Calculated properties

We ran DFT-PBEsol on a neutral Sn vacancy in CuSnSb2 (I-42d) (32-atom cell) and found that its average displacement of first-nearest-neighbor atoms away from the defect site is -0.667 angstrom and its displacement d_max of the most displaced host atom is 0.725 angstrom. When a neutral missing gallium atom (site 3 of 3) in Ga₃In₃As₂Sb₄ (P3m1) (36-atom cell) is calculated with DFT (r2SCAN), the average displacement of first-nearest-neighbor atoms away from the defect site is -0.259 angstrom and the displacement d_max of the most displaced host atom is 0.361 angstrom. When a neutral missing zinc atom in Zn₂RuY (I4/mmm) (32-atom cell) is calculated with DFT (r2SCAN), the average displacement of first-nearest-neighbor atoms away from the defect site is 0.003 angstrom and the displacement d_max of the most displaced host atom is 0.318 angstrom. When a neutral nickel-on-manganese antisite defect in double perovskite NiMnSm₂O₆ (40-atom cell) is calculated with DFT-PBEsol, the average displacement of first-nearest-neighbor atoms away from the defect site is 0.028 angstrom and the displacement d_max of the most displaced host atom is 0.042 angstrom.